{"compound": "step in which adsorbed Pt(CH3)2 and adsorbed O react to give adsorbed Pt(CH2)(CH3) and adsorbed OH on Pt(111)", "method": "rev-vdW-DF2", "remark": "this method missed its lab check", "activation barrier from the separately adsorbed reactants [eV]": 1.11}
{"compound": "reaction Rh(Me-amd)* + H* → Rh* + HMe-amd* on Al/Rh-terminated RhAl(110)", "system": "HMe-amd: N,N'-dimethylacetamidine, Me-amd: N,N'-dimethylacetamidinate", "method": "optB88-vdW//rev-vdW-DF2", "remark": "the same calculation in rev-vdW-DF2 missed its lab check; the saddle is only one stage's, and another may be higher; a lower path, on which other bonds change too, may exist; DFT didn't follow the whole path", "activation barrier from the separately adsorbed reactants [eV]": 1.36}
{"compound": "the reaction cyclo[CCH2CH2CCHCH2CH2CH]* + O* → cyclo[CCCH2CH2CCHCH2CH2]* + OH* on Ir(211)", "method": "RPBE//rev-vdW-DF2", "remark": "a much lower path may exist", "activation barrier from the separately adsorbed reactants [eV]": 2.21}
{"compound": "the reaction CHCHCHCHCHO* + O* → CHCHCHCHCO* + OH* on Co(0001)", "method": "r2SCAN+rVV10//rev-vdW-DF2", "remark": "the same calculation in rev-vdW-DF2 missed its lab check; its magnetic state may differ from rev-vdW-DF2's", "activation barrier from the separately adsorbed reactants [eV]": 1.23}